DFT results

When Ni3Ge2 in P21/m is calculated with the learned potential PET-OMATPES, at its own relaxed structure and not DFT's, the mean atomic volume of the MLFF-optimized structure is 12.36 Å³ per atom, the formation energy from a machine learning potential at its own optimized geometries is -0.244 eV per atom and the MLIP energy above competing phases (MLIP-relaxed structures) is 24 meV atom⁻¹.
We ran the learned potential PET-MAD, at its own relaxed structure and not DFT's on mercury beryllium oxide (HgBe3O4) in P-62c and found that its mean atomic volume of the MLFF-optimized structure is 9.88 Å³ per atom, its formation energy from a machine learning potential at its own optimized geometries is -2.158 eV per atom and its MLIP energy above competing phases (MLIP-relaxed structures) is 179 meV atom⁻¹.